According to r²SCAN+rVV10, the AbbA AbbA stacking of a parallel GaSe bilayer (under a normal load of 2 GPa, stacking sequence read from the bottom, uppercase = anion) (remark: not checked against measurements) has an energy (enthalpy) relative to AbbA BccB stacking of 161.52 meV per unit cell and an interlayer spacing d (between the facing atomic planes) of 3.617 angstrom.